Calculated properties

Hf2IrPtCu2Al2 (P-4m2), on the lattice of Ti2IrPtCu2Al2
functional: DFT (LDA)
electronic DOS in a window of about ±0.2 eV centered on the Fermi energy: 0.481 states/eV per atom

TiSnSe2Te2 (P2/m, #10)
functional: PBEsol+SOC
electronic DOS in a window of about ±0.2 eV centered on the Fermi energy: 0.511 states/eV per atom